crystal; space group; system; theory; result
Cs3Al3OSe5(110) slab; P-1, No. 2; -; r²SCAN; surface energy γ 0.12 J/m^2
alpha-HgI2(001) slab; P42/nmc, No. 137; -; r2SCAN+rVV10; E_vac − E_VBM 6.30 eV
ordered TlTe0.5S0.5; Fmmm, No. 69; -; r²SCAN; E_form -0.27 eV/atom
Sc4TaN5; I4/m; -; r²SCAN; E_form -2.04 eV/atom
Mg6In2N; P4/mmm, No. 123; -; r²SCAN; "density 3.79 g/cm^3; energy above the lowest-energy combination of other phases 37 meV/atom; atomization energy per atom 2.52 eV/atom; total DOS at the Fermi energy 0.29 per eV per atom"
pyrochlore Sm2Pt2O7; -; temperature: 300; r²SCAN; "LTC in the direction of easiest heat flow at 300 K from the phonon Boltzmann equation at the r2SCAN level 16.31 W/mK; κ_L (avg., isotopically pure, 300 K, r2SCAN-BTE) 16.59 W/mK; four-phonon (4ph) share of scattering among the phonons responsible for heat transport at 300 K from the Peierls–Boltzmann equation in r2SCAN 5.0 %; Λ_50 at 300 K (phonon BTE, r2SCAN) 208.6 nm; lattice thermal conductivity κ_a at 300 K from r2SCAN BTE calculations 16.31 W/mK; κ_ph(300 K) parallel to b from the Peierls–Boltzmann equation at the r²SCAN level 16.31 W/mK"
Cu2BeTiSe4; I-4, No. 82; temperature: 300; Boltzmann equation in PET-MAD, on a structure that the potential relaxed and DFT didn't; "direction-averaged lattice thermal conductivity at 300 K from the phonon BTE with a machine-learning interatomic potential 3.20 W/mK; lattice thermal conductivity (LTC) along the highest-LTC direction, MLFF-based BTE, 300 K 3.39 W/mK; phonon thermal conductivity κ_ph in the direction where it is lowest, from the Boltzmann equation with an ML potential at 300 K 3.11 W/mK; ratio of maximum to minimum directional lattice thermal conductivity at 300 K from the Boltzmann transport equation with a machine learning interatomic potential 1.09; isotopically pure mean κ_L at 300 K (MLIP, BTE) 3.24 W/mK; average phonon linewidth-to-frequency ratio at 300 K from the Boltzmann transport equation with a machine-learned interatomic potential 1.80 %"
Sc6Zr2HC6O; Fm-3m, No. 225; spin-orbit: if heavy; r2SCAN with the coupling to phonons; electronic heat capacity coefficient calculated with r2SCAN, after any correction for spin-orbit interaction 6.68 mJ/(mol K²)
SrTc2Ge2; Imma; -; r²SCAN; computed E_gap 0.00 eV
Sc3InO6; R3, No. 146; -; r²SCAN; net magnetization 0.00 μB per atom
Ti2W3Mo5Re4(113) slab; P4/mmm, No. 123; -; GGA-PBEsol; surface energy γ 3.58 J/m^2
CHB; P4/nmm, No. 129; -; r2SCAN+rVV10; "density 1.92 g/cm^3; energy above the lowest-energy combination of other phases 179 meV/atom; atomization energy per atom 5.43 eV/atom"
α-ZrSi; -; -; r²SCAN; bulk modulus K 149 GPa
TlScTe2; R-3m; (10-17) surface; r2SCAN+rVV10; surface energy γ 0.41 J/m^2
ZrW2N4(100) slab; Pbcn, No. 60; -; r²SCAN; E_vac − E_VBM 2.52 eV
CsLiGa2S2Cl4(10-11) slab; P31, No. 144; -; r²SCAN; surface energy γ 0.29 J/m^2